Simulation summary

Task: estimate the PET-OMat-S (machine-learned potential) result for LaNiBN (P4/nmm).
Answer: heat of formation -1.0 eV/atom

Q: What does WC give for Rb2KNaS6 (Cm) (remark: doubtful: it includes the strain energy of another functional's geometry)?
A: The heat of formation is -0.8 eV/atom.

Q: What does DFT-PBEsol give for wurtzite MgTe?
A: The heat of formation is -0.8 eV/atom.
Experiment gives it a formation enthalpy of -209.2 kJ/mol (wurtzite, 298 K).

Q: What does DFT-PBE give for Sc2Se2Te (I-4m2) (remark: doubtful: it includes the strain energy of another functional's geometry)?
A: The heat of formation is -1.4 eV/atom.

Task: estimate the PBE+D3 result for Bi4O4TeSe (Cmmm).
Answer: heat of formation -0.9 eV/atom

Q: What does PET-OMat-S (machine-learned potential) give for Ta2PdSe6 (C2/m) (remark: doubtful: it includes the strain energy of another functional's geometry)?
A: The heat of formation is -0.7 eV/atom.

Task: estimate the PET-OMat-S (machine-learned potential) result for an ultrathin sheet of NbW2S4Se2 (Cm) (1 layer) (remark: doubtful: it includes the strain energy of another functional's geometry).
Answer: heat of formation -0.8 eV/atom

Task: estimate the PET-OMat-S (machine-learned potential) result for alpha-NaFeO2-type KBiS2.
Answer: heat of formation -0.8 eV/atom

Q: What does DFT (LDA) give for InGa2Al2N5 (Cm) (remark: doubtful: it includes the strain energy of another functional's geometry)?
A: The heat of formation is -1.0 eV/atom.

Task: estimate the rVV10 result for WGe2 (I4/mmm) (remark: doubtful: it includes the strain energy of another functional's geometry).
Answer: heat of formation 0.2 eV/atom

Q: What does DFT-PBEsol give for Cs2LiAgCl4 (P4mm)?
A: The heat of formation is -1.6 eV/atom.

Task: estimate the rev-vdW-DF2 result for SnGeBi4Te8 (C2/m).
Answer: heat of formation -0.2 eV/atom

Q: What does DFT-PBEsol give for Co2NiSi6 (P-3m1)?
A: The heat of formation is -0.6 eV/atom.

Task: estimate the r2SCAN+rVV10 result for HfZrGe2O8 (I-4) (remark: doubtful: it includes the strain energy of another functional's geometry).
Answer: heat of formation -2.9 eV/atom

Q: What does DFT (LDA) give for Sn2Ge3Si3 (Cm)?
A: The heat of formation is 0.1 eV/atom.

Task: estimate the PW91 result for CaIn2Si2 (P4mm) (remark: doubtful: it includes the strain energy of another functional's geometry).
Answer: heat of formation 0.1 eV/atom

Task: estimate the DFT (r2SCAN) result for YbBiSb (Amm2) (remark: doubtful: it includes the strain energy of another functional's geometry).
Answer: heat of formation -0.7 eV/atom

Task: estimate the MACE-MPA-0 (machine-learned potential) result for a sheet of GaSbTe3 (R3m) (1 layer) (remark: doubtful: it includes the strain energy of another functional's geometry).
Answer: heat of formation -0.2 eV/atom

Task: estimate the DFT (r2SCAN) result for an ultrathin sheet of MnFeSSe (Pmm2) (1 layer) (remark: doubtful: it includes the strain energy of another functional's geometry).
Answer: heat of formation -0.3 eV/atom

Task: estimate the revPBE result for beta-quartz GeO2 (P6222) (remark: doubtful: it includes the strain energy of another functional's geometry).
Answer: heat of formation -1.4 eV/atom
Measurements on GeO2 (β, trigonal, P3121) find a formation enthalpy of -555 kJ/mol.

Q: What does DFT (LDA) give for an ultrathin sheet of HfPtSe2Te2 (Pm) (1 layer) (remark: doubtful: it includes the strain energy of another functional's geometry)?
A: The heat of formation is -0.6 eV/atom.

Task: estimate the r2SCAN+rVV10 result for HCdOCl (P63mc) (remark: doubtful: it includes the strain energy of another functional's geometry).
Answer: heat of formation -1.3 eV/atom
When it is measured, the formation enthalpy is -119 kcal/mol (298 K).

Q: What does DFT-PBE give for K3NaIn2Al2 (P-4m2) (remark: doubtful: it includes the strain energy of another functional's geometry)?
A: The heat of formation is 0.1 eV/atom.

Q: What does DFT-PBE give for Zn5S3Se2 (R3m)?
A: The heat of formation is -0.8 eV/atom.